DFT-r2SCAN predicts that MnSiP2 (I-42d) has a density of 3.08 g/cm^3, a formation energy with respect to competing phases of -21 meV per atom and a cohesive energy per atom of 4.06 eV atom⁻¹.

r2SCAN+U predicts that Sr2FeRuO6 (P21/c) has an atomic volume of 12.1 Å³/atom.

DFT-PBE predicts that orthorhombic Cu3SnS4 has a magnetic moment of 0.00 μB/atom.

DFT-PBE gives Sr2Cu3O2(BO3)2 (C2/m, No. 12) an E_f of -1.83 eV atom⁻¹.

r2SCAN+rVV10 predicts that Cs3Y2PdSb3 (Pmmn, No. 59) has a magnetic moment of 0.00 μB/atom.

DFT-PBE gives LiNi2P2 (I4/mmm) an E_f of -0.62 eV atom⁻¹.

DFT-r2SCAN gives strontium bromide (SrBr2) (C2/m, No. 12) an E_f of -2.40 eV atom⁻¹. Experiment gives SrBr2 (P4/n) a formation enthalpy of -715.9 kJ/mol, or -2.473 eV/atom (298 K).

DFT-r2SCAN predicts that Sc3Hg4C (R-3) has a magnetic moment of 0.00 μB/atom.

DFT-PBE gives Li2B2O5 (Cmcm, No. 63) an E_f of -1.98 eV atom⁻¹.

r2SCAN fit to orders, Monte Carlo predicts that cobalt(II) sulfide (CoS) (F-43m, No. 216) (transition: Néel) has a Néel temperature TN from a fit to the energies of magnetic orderings of 284 K. When CoS (P63/mmc) is measured, the Néel temperature is 358 K.

DFT-r2SCAN gives Li2NpO3 (Cmmm, No. 65) a density of 6.61 g/cm^3, a formation energy with respect to competing phases of 47 meV per atom and a cohesive energy per atom of 5.46 eV atom⁻¹.

DFT-r2SCAN gives Ca2Ir3Si (R-3m, No. 166) a magnetic moment of 0.00 μB/atom.